Calculated properties

HSEsol gives Ba$_{2}$BiFeS$_{5}$ (Pnma) a formation energy from the elements of -1.40 eV per atom.

SCAN predicts that LaOBr (P4/nmm) has a formation energy from the elements of -3.32 eV per atom.

PBE0 gives double perovskite Ba$_{2}$NiWO$_{6}$ a formation energy from the elements of -2.53 eV per atom.

Experimentally, MnSi (P213) has a formation enthalpy of -58.8 kJ/mol (298 K). MS2 gives FeSi-type MnSi a formation energy from the elements of -0.37 eV per atom.